Calculated properties

Q: What does r2SCAN+rVV10 give for Er5CuS4 (C2/m)?
A: The volume is 20 Å³/atom.